Calculated properties

[HSE06] Tl3Ce2YSe6 (space group C2/m): computed minimum direct band gap = 2.35 eV
[r²SCAN] YAuSnS3 (space group Cmcm): electron DOS mass mde = 1.9 m_0, Nc at 300 K = 6.4e+19 cm⁻³, energy of the next conduction band above the lowest one = 0.00 eV, effective mass of a hole (m*h) = 0.40 m_0, valence-band density-of-states effective mass = 0.55 m_0, Nv at 300 K = 1e+19 cm⁻³
[r²SCAN] K2C3O5N4 (space group P2_1/c): minimum C–O interatomic distance = 1.25 Å, minimum O–N interatomic distance = 1.25 Å, first-neighbor distance r(N–N) = 1.31 Å, minimum C–N interatomic distance = 1.36 Å, minimum K–O interatomic distance = 2.74 Å
[r²SCAN+U] Ba3Fe2Ta6O21 (space group C2/c): formation energy = -3.10 eV atom⁻¹
[r²SCAN+U] VB4O7 (space group Cmcm): minimum B–O interatomic distance = 1.44 Å, minimum V–O interatomic distance = 2.08 Å
[r²SCAN+rVV10] Cs2PaBr5Cl (space group I4mm): cell volume per atom = 36.7 Å^3/atom
[r²SCAN shifted to the HSE06 gap] CsPrW2O8 (space group C2/c) (remark: 4f levels left out): direct optical absorption onset E_onset at 1 μm⁻¹ = 5.35 eV, computed absorption onset energy minus bandgap = 0.12 eV, direct optical absorption onset E_onset at 10 μm⁻¹ = 5.52 eV, direct absorption coefficient at 589 nm = 0.00 per μm, ideal solar cell efficiency for a 0.5 μm thick absorber with direct absorption only = 0.0 %
[r²SCAN+rVV10] TiSb3S8 (space group R-3m): compression modulus = 37 GPa
[r²SCAN+rVV10] Ba4InI2Br (space group P2/m): density of electronic states at εF = 0.36 per eV per atom
[HSE06] Tl2AgIn3F12 (space group R-3m): computed band gap = 4.94 eV
[r²SCAN] MgMn3C (space group P4mm): formation energy = -0.06 eV atom⁻¹
[r²SCAN] RhSnSbO6 (space group P4_2nm): Pugh ratio (K/G) = 2.25, longitudinal speed of sound = 7.08 km/s, transverse acoustic velocity = 3.74 km/s, average sound velocity = 4.18 km/s, TD = 552 K, minimum lattice contribution to the thermal conductivity = 1.6 W/(m K)
[r²SCAN] Zr3Ga3Al (space group C2/m): elastic constant C44 = 116 GPa, elastic constant C55 = 66.3 GPa, elastic constant C66 = 82.7 GPa, elastic constant C15 = -1.8 GPa, elastic constant C25 = -0.6 GPa, elastic constant C35 = 0.8 GPa
[r²SCAN+rVV10] Fr2ZrTe3 (space group Cmcm): minimum Zr–Te interatomic distance = 2.71 Å, minimum Fr–Te interatomic distance = 3.86 Å
[r²SCAN] Pt13Cu3 (space group Amm2): minimum Pt–Cu interatomic distance = 2.68 Å, first-neighbor distance r(Pt–Pt) = 2.70 Å, first-neighbor distance r(Cu–Cu) = 2.71 Å
[r²SCAN] SrAg3Ge (space group P4/nmm): mean Sr Bader volume = 19.8 Å^3, mean Ag Bader volume = 22.8 Å^3, mean Ge Bader volume = 23.2 Å^3